DFT results

Within r2SCAN+rVV10, Li2SrBr4 (Pnma) is found to have a magnetic moment of 0.0 μB/atom.
Within r2SCAN+rVV10, trigonal scandium oxide Sc₆O (P3̄1m) is found to have a magnetic moment of 0.0 μB/atom.
Within DFT (r2SCAN), orthorhombic PtGeSe (Pca2₁) is found to have a magnetic moment of 0.0 μB/atom.
Within rev-vdW-DF2, Na2Mg(CO3)2 (R-3) is found to have a magnetic moment of 0.0 μB/atom.
monoclinic calcium manganese fluoride CaMn₂F₁₀ (C2) was studied in hybrid DFT (HSE06), where its magnetic moment equals 0.0 μB/atom.
Within r2SCAN+rVV10, rhombohedral Er₂CTe (R3̄m) (remark: 4f moments left out) is found to have a magnetic moment of 0.0 μB/atom.
Within DFT (r2SCAN), rhombohedral terbium manganese bromide Tb₇MnBr₁₂ (R3̄) (remark: 4f moments left out) is found to have a magnetic moment of 0.0 μB/atom.
Within r2SCAN+rVV10, orthorhombic potassium dysprosium cadmium telluride KDyCdTe₃ (Cmcm) (remark: 4f moments left out) is found to have a magnetic moment of 0.0 μB/atom.